{"compound": "orthorhombic MgZnSiS4", "space_group": "Imma, #74", "method": "r2SCAN meta-GGA", "remark": "doubtful", "static dielectric constant": 19.8}
{"compound": "orthorhombic BeZn3SeTe3", "space_group": "Pmm2, #25", "method": "r2SCAN meta-GGA", "static dielectric constant": 10.2}
{"compound": "tetragonal FrPb2F5", "space_group": "I4/mmm, #139", "method": "DFT (PBEsol)", "remark": "doubtful: two programs disagree under PBEsol", "static dielectric constant": 19.4}
{"compound": "rhombohedral NaKH2", "space_group": "R3m, #160", "method": "DFT-LDA", "static dielectric constant": 10.2}
{"compound": "monoclinic FrAgCu2TeSe", "space_group": "C2/m, #12", "system": "2/2 superlattice", "method": "r2SCAN meta-GGA", "static dielectric constant": 6.8}
{"compound": "hexagonal LiO", "space_group": "P63/mmc, #194", "method": "DFT-LDA", "static dielectric constant": 8.4}
{"compound": "cubic Ba2AlNbO6", "space_group": "Fm-3m, #225", "system": "uniaxial [111] strain of +3%", "method": "DFT (PBEsol)", "static dielectric constant": 30.4}
{"compound": "trigonal K4SeS3", "space_group": "P3m1, #156", "method": "r2SCAN meta-GGA", "static dielectric constant": 6.3}
{"compound": "BeZn3Te4", "space_group": "I-42m", "system": "+2% biaxial strain in the (001) plane", "method": "r2SCAN meta-GGA", "static dielectric constant": 10.3}
{"compound": "rhombohedral InAl4N5", "space_group": "R3m, #160", "method": "DFT (PBEsol)", "static dielectric constant": 9.5}
{"compound": "cubic BAs", "space_group": "F-43m", "method": "DFT (PBEsol)", "static dielectric constant": 10.0}
{"compound": "Sr2AuO2Cl", "space_group": "R-3m", "system": "on the lattice of Sr2AuO2Br", "method": "r2SCAN+D3(BJ)", "static dielectric constant": 8.4}
{"compound": "rhombohedral SrLa2SnO6", "space_group": "R-3, #148", "method": "DFT (PBEsol)", "static dielectric constant": 19.1}
{"compound": "MgCd3S4", "space_group": "P3m1", "method": "DFT (PBEsol)", "static dielectric constant": 8.7}
{"compound": "ZrO2", "space_group": "Pca21", "system": "+3.6% shear strain between [001] and [010]", "expt.": "unstrained ZrO2 (phase not stated): static permittivity = 25", "method": "r2SCAN meta-GGA", "static dielectric constant": 26.2}
{"compound": "monoclinic TlAlCl2F4", "space_group": "C2/m, #12", "system": "at the lattice parameters of TlGaCl2F4", "method": "r2SCAN meta-GGA", "static dielectric constant": 9.3}
{"compound": "orthorhombic HfSnO4", "space_group": "Cmmm, #65", "method": "r2SCAN meta-GGA", "static dielectric constant": 16.4}
{"compound": "monoclinic MgV2O6", "space_group": "C2/m, #12", "system": "(001) biaxial strain, ε = +0.8%", "method": "r2SCAN meta-GGA", "remark": "doubtful: this method may have relaxed the cell to another structure than the given one", "static dielectric constant": 11.4}
{"compound": "orthorhombic Mg3Hf2ZrIr3Al3", "space_group": "Imm2, #44", "method": "DFT (PBEsol)", "static dielectric constant": 36.3}
{"compound": "monoclinic CaGe4O9", "space_group": "C2, #5", "method": "r2SCAN meta-GGA", "static dielectric constant": 11.7}
{"compound": "orthorhombic Mg2Cd2SeTe3", "space_group": "Amm2, #38", "method": "DFT (PBEsol)", "remark": "doubtful", "static dielectric constant": 9.6}
{"compound": "Ga2AlBP4", "space_group": "Amm2", "system": "-4.5% uniaxial strain along [010], other dimensions held", "method": "r2SCAN+D4", "remark": "doubtful", "static dielectric constant": 10.7}
{"compound": "tetragonal SrHfO3", "space_group": "I4/mcm, #140", "expt.": "SrHfO3 (Pnma): static permittivity = 31 (ceramic, at 1 MHz)", "method": "r2SCAN meta-GGA", "remark": "doubtful: two programs disagree under PBEsol", "static dielectric constant": 34.3}
{"compound": "monoclinic Zn4S2SeTe", "space_group": "Pm, #6", "system": "uniaxial [100] strain of +1.6%", "method": "r2SCAN meta-GGA", "static dielectric constant": 9.5}
{"compound": "LuScCu2O4", "space_group": "P-3m1", "method": "r2SCAN meta-GGA", "static dielectric constant": 12.2}
{"compound": "hexagonal Mo3WN8", "space_group": "P-6m2, #187", "method": "DFT (PBEsol)", "static dielectric constant": 14.8}
{"compound": "tetragonal KRb3Pt2H4", "space_group": "P-4m2, #115", "system": "uniaxial [100] strain of -0.8%", "method": "r2SCAN meta-GGA", "static dielectric constant": 6.5}
{"compound": "rhombohedral K3Ag3P2", "space_group": "R-3m, #166", "method": "r2SCAN+D4", "static dielectric constant": 11.9}
{"compound": "cubic SnGe5N8", "space_group": "F-43m, #216", "method": "DFT (PBEsol)", "static dielectric constant": 16.7}
{"compound": "orthorhombic Al3InO4", "space_group": "Amm2, #38", "method": "DFT (PBEsol)", "static dielectric constant": 9.5}
{"compound": "orthorhombic KAuS", "space_group": "Pnma, #62", "method": "r2SCAN meta-GGA", "static dielectric constant": 7.0}
{"compound": "trigonal AlSiCN", "space_group": "P3m1, #156", "system": "(0001) biaxial strain, ε = +1.2%", "method": "r2SCAN meta-GGA", "static dielectric constant": 9.6}